Simulation summary

AlN (wurtzite), Be content 8.33% and Hf content 8.33% of cation sites, single-domain, fully relaxed Al₄₀Be₄Hf₄N₄₈ supercell, one special quasi-random structure by r²SCAN+rVV10 -> clamped-ion piezoelectric coefficient e33 -0.47 C m⁻², e33 (internal-strain contribution) 2.26 C m⁻², clamped-ion C33 446 GPa
wurtzite Al₀.₇₅Sc₀.₂₅N alloyed with Y at 8.33% of the cation sites, single-domain (0001) epitaxial film, 0% biaxial strain, alloy modeled by one Al₃₂Sc₁₂Y₄N₄₈ SQS by r²SCAN+rVV10 -> clamped-ion piezoelectric coefficient e33 -0.50 C m⁻², e33 (internal-strain contribution) 2.88 C m⁻², clamped-ion C33 364 GPa
Hf₀.₅Zr₀.₅O₂:Gd (Pca2₁, 6.25% cation-site substitution, 1.56% of O sites vacant for charge balance), film orientation (111), biaxial strain -3%, alloy model: one Hf₁₅Zr₁₅Gd₂O₆₃ SQS, domain state: single, tensor axes: 1 = long axis, 3 = P direction from the fluorite reference by r²SCAN+rVV10 -> clamped-ion piezoelectric coefficient e33 0.61 C m⁻², e33 (internal-strain contribution) -3.05 C m⁻², clamped-ion C33 467 GPa
Hf-substituted wurtzite Al₀.₇₅Sc₀.₂₅N (cation-site fraction 18.8%) with compensating cation vacancies (cation-site fraction 6.25%), single-domain, fully relaxed Al₂₄Sc₁₂Hf₉N₄₈ supercell, one special quasi-random structure by r²SCAN+rVV10 -> clamped-ion piezoelectric coefficient e33 -0.08 C m⁻², e33 (internal-strain contribution) 4.38 C m⁻², clamped-ion C33 357 GPa
Nb-doped polar orthorhombic (Pca2_1) ZrO₂ with Nb on 12.5% of the cation sites and compensating vacancies on 3.12% of the cation sites, zero stress, single Zr₂₇Nb₄O₆₄ SQS, single domain, axis 1 ∥ long axis, axis 3 ∥ P (fluorite reference) by r²SCAN+rVV10 -> clamped-ion piezoelectric coefficient e33 0.64 C m⁻², e33 (internal-strain contribution) -2.81 C m⁻², clamped-ion C33 419 GPa
polar orthorhombic Hf₀.₅Zr₀.₅O₂ (space group Pca2_1) with 12.5% of the cations replaced by Sc and 12.5% by Nb, zero stress, single Hf₁₂Zr₁₂Sc₄Nb₄O₆₄ SQS, single domain, axis 1 ∥ long axis, axis 3 ∥ P (fluorite reference) by r²SCAN+rVV10 -> clamped-ion piezoelectric coefficient e33 0.65 C m⁻², e33 (internal-strain contribution) -2.22 C m⁻², clamped-ion C33 436 GPa
ZrO₂:La (Pca2₁, 6.25% cation-site substitution, 1.56% of O sites vacant for charge balance), film orientation (001), biaxial strain -3%, alloy model: one Zr₃₀La₂O₆₃ SQS, domain state: single, tensor axes: 1 = long axis, 3 = P direction from the fluorite reference by r²SCAN+rVV10 (remark: functionals disagree widely) -> clamped-ion piezoelectric coefficient e33 0.62 C m⁻², e33 (internal-strain contribution) -1.15 C m⁻²
wurtzite ZnO alloyed with Be at 8.33% of the cation sites, single-domain (0001) epitaxial film, -3% biaxial strain, alloy modeled by one Zn₄₄Be₄O₄₈ SQS by r²SCAN+rVV10 -> clamped-ion piezoelectric coefficient e33 -0.73 C m⁻², e33 (internal-strain contribution) 1.67 C m⁻², clamped-ion C33 381 GPa
Pca2_1 Hf₀.₅Zr₀.₅O₂:Sc with 6.25% Sc on the cation sublattice and 1.56% compensating plus 3.12% uncompensated V_O on the O sublattice, zero stress, single Hf₁₅Zr₁₅Sc₂O₆₁ SQS, single domain, axis 1 ∥ long axis, axis 3 ∥ P (fluorite reference) by r²SCAN+rVV10 -> clamped-ion piezoelectric coefficient e33 0.59 C m⁻², e33 (internal-strain contribution) -2.25 C m⁻², clamped-ion C33 422 GPa
polar orthorhombic (Pca21) HfO2 with N on 3.12% of the anion sites and F on 3.12% of the anion sites, stress-free Hf₃₂O₆₀N₂F₂ cell, monodomain, 1 = long axis, 3 = polarization direction with fluorite as the nonpolar reference by r²SCAN+rVV10 -> clamped-ion piezoelectric coefficient e33 0.59 C m⁻², e33 (internal-strain contribution) -1.71 C m⁻², clamped-ion C33 456 GPa
HfO₂:Sc (Pca2₁, 6.25% cation-site substitution, 1.56% of O sites vacant for charge balance), film orientation (111), biaxial strain +1%, alloy model: one Hf₃₀Sc₂O₆₃ SQS, domain state: single, tensor axes: 1 = long axis, 3 = P direction from the fluorite reference by r²SCAN+rVV10 -> clamped-ion piezoelectric coefficient e33 0.58 C m⁻², e33 (internal-strain contribution) -1.72 C m⁻², clamped-ion C33 439 GPa
wurtzite AlN with In on 16.7% of the cation sites, (0001) film at +2% biaxial strain, one quasi-random Al40In8N48 cell, single domain by r²SCAN+rVV10 -> clamped-ion piezoelectric coefficient e33 -0.42 C m⁻², e33 (internal-strain contribution) 2.16 C m⁻², clamped-ion C33 414 GPa
Ti-alloyed polar Pca2₁ Hf₀.₅Zr₀.₅O₂ with Ti on 6.25% of cation sites, film orientation (111), biaxial strain +3%, alloy model: one Hf₁₅Zr₁₅Ti₂O₆₄ SQS, domain state: single, tensor axes: 1 = long axis, 3 = P direction from the fluorite reference by r²SCAN+rVV10 (remark: linear only in small strains; functionals disagree widely) -> clamped-ion piezoelectric coefficient e33 0.55 C m⁻², e33 (internal-strain contribution) -5.33 C m⁻²
wurtzite Al₀.₇₅Sc₀.₂₅N in which Zn replaces 8.33% of the cations and O replaces 8.33% of the anions, single-domain, fully relaxed Al₃₂Sc₁₂Zn₄N₄₄O₄ supercell, one special quasi-random structure by r²SCAN+rVV10 -> clamped-ion piezoelectric coefficient e33 -0.50 C m⁻², e33 (internal-strain contribution) 2.85 C m⁻², clamped-ion C33 380 GPa
polar orthorhombic (Pca21) ZrO2 with Sr on 9.38% of the cation sites and compensating vacancies on 4.69% of the O sites, stress-free, one quasi-random Zr29Sr3O61 cell, single domain, axis 1 the long one and 3 along the polarization as counted from fluorite by r²SCAN+rVV10 -> clamped-ion piezoelectric coefficient e33 0.47 C m⁻², e33 (internal-strain contribution) -1.71 C m⁻², clamped-ion C33 397 GPa
wurtzite ZnO with Mg on 50% of the cation sites, with the dopants confined to every second basal plane, stress-free, Zn24Mg24O48 cell, single domain by r²SCAN+rVV10 -> clamped-ion piezoelectric coefficient e33 -0.36 C m⁻², e33 (internal-strain contribution) 1.92 C m⁻², clamped-ion C33 282 GPa